DFT results

RbInThCl$_{6}$ (space group P-31c)
functional: r²SCAN+rVV10
field gradient Vzz (Cl): 3.49 ×10²¹ V/m²
field gradient's asymmetry (Cl): 0.62
quadrupole coupling size (Cl): 6.90 MHz
highest NQR line (Cl): 3.67 MHz

LaScZn2 (space group P4/mmm)
functional: r²SCAN
field gradient Vzz (La): -13.8 ×10²¹ V/m²
field gradient's asymmetry (La): 0.00
quadrupole coupling size (La): 69.0 MHz
highest NQR line (La): 14.8 MHz
field gradient Vzz (Sc): 2.17 ×10²¹ V/m²
field gradient's asymmetry (Sc): 0.00